Simulation summary

With r2SCAN+rVV10//rev-vdW-DF2, we obtain for the reaction CH3CO* → CH3* + CO* on Pt(111) (remark: not checked against measurements) an energy of reaction with all species adsorbed separately of -0.59 eV. With r2SCAN+rVV10//rev-vdW-DF2, we obtain for SiHCl₃* dissociation to SiCl₃* + H* at the (321) surface of molybdenum (remark: not checked against measurements) an energy of reaction with all species adsorbed separately of -1.22 eV. With RPBE//r2SCAN+rVV10, we obtain for the etch step (*Ge)2(*GeF)SiF → the surface without it + SiF2(g) (SiF2 leaving, with its neighbour's F; Ge in place of three of the site's Si neighbours) on F-terminated Si(100)-(2×1), one F per dimer atom (1.18 nm² cell) (remark: r2SCAN+rVV10 missed its lab check on desorption; for the first to leave a perfect terrace) an energy of reaction with the products at infinite separation of 1.87 eV. Calculations on the splitting of surface-bound SiH₃OCH(CH₂N(CH₃)₂)(CH₃) into surface-bound SiH₂OCH(CH₂N(CH₃)₂)(CH₃) and one hydrogen adatom on the NiSi(111) face terminated by both nickel and silicon with optB88-vdW//rev-vdW-DF2 (remark: not checked against measurements) yield an energy of reaction with all species adsorbed separately of -1.04 eV. Calculations on the reaction Mo(Cp)* + H* → Mo* + CpH* on Si-terminated tetragonal MoSi2(112) with r2SCAN+rVV10//rev-vdW-DF2 (remark: this method puts whole depositions too far uphill) yield an energy of reaction with all species adsorbed separately of 2.23 eV. With rev-vdW-DF2//r2SCAN+rVV10, we obtain for the reaction [C2H3O2]* + MoCl5 → Cl* + [C2H3O2]MoCl4* at a full inhibitor layer of acetic acid (bound by AcOH → C2H3O2* + ½ H2; 7.6 per nm²), less one molecule per cell, on bare Ru(0001) (1.57 nm² cell) (remark: not checked against measurements) a reaction energy from the separated reactants to the adsorbed products of -1.91 eV. With rev-vdW-DF2, we obtain for dissociation of adsorbed SiHN(CH₃)₂ into SiN(CH₃)₂* and H* on Si-terminated TaSi₂(101̄2) (remark: not checked against measurements) an energy of reaction with all species adsorbed separately of -0.08 eV. Calculations on splitting of CCHCHCO* into co-products CHCHC* and CO* on the (111) face of rhodium with rev-vdW-DF2 (remark: not checked against measurements) yield an energy of reaction with all species adsorbed separately of -0.43 eV.